r2SCAN+rVV10 run on AuSnAsTe3 [P21/m] finished: mean Bader charge (Au) = -0.29 e, mean Bader charge (Sn) = 0.71 e, mean Bader charge (As) = 0.20 e, mean Bader charge (Te) = -0.21 e
r2SCAN+rVV10 run on K2NaSnAs2 [Ibam] finished: resistivity times mean free path along worst axis = 316 ×10⁻¹⁶ Ω m²
r2SCAN meta-GGA run on AlCo4Hf [F-43m] finished: volume = 12.8 Å³ per atom
r2SCAN meta-GGA run on BC4CsN4 [I41/a] finished: field gradient Vzz (Cs) = -1.91 ×10²¹ V/m², field gradient's asymmetry (Cs) = 0.00, quadrupole coupling size (Cs) = 0.158 MHz, highest NQR line (Cs) = 0.034 MHz, field gradient Vzz (B) = 0.014 ×10²¹ V/m², field gradient's asymmetry (B) = 0.00